DFT results

At the r²SCAN level, Y₂O₂Se in P3̄m1, #164 shows a calculated Kane energy EP of the lowest direct interband transition of 0.00 eV. At the r²SCAN level, Au2(SeO3)2(SeO4) in Cmc21 shows a calculated Kane energy EP of the lowest direct interband transition of 0.00 eV. According to r²SCAN, Pb₃(BO₃)₂ in P1̄, #2 has a calculated Kane energy EP of the lowest direct interband transition of 0.05 eV. According to r²SCAN, TeO3 in R-3c has a calculated Kane energy EP of the lowest direct interband transition of 0.00 eV. At the r²SCAN level, CuBe₂GaSe₄ in I4̄2m, #121 shows a calculated Kane energy EP of the lowest direct interband transition of 5.07 eV. At the r²SCAN level, BaGa₂Sb₂O₇ in R32, #155 (gap: HSE06, wavelength: 589, thickness: 500) shows a calculated Kane energy EP of the lowest direct interband transition of 2.33 eV. At the r²SCAN+rVV10 level, BaIn₂Sb₄ in Pnma, #62 shows a calculated Kane energy EP of the lowest direct interband transition of 0.05 eV. According to r²SCAN+U, murdochite-type Ni₆MnO₈ has a calculated Kane energy EP of the lowest direct interband transition of 0.57 eV, a calculated absorption onset relative to the band gap of 0.39 eV, an optical anisotropy Δn (589 nm) of 0.017 and a real refractive index (589 nm) of 2.51.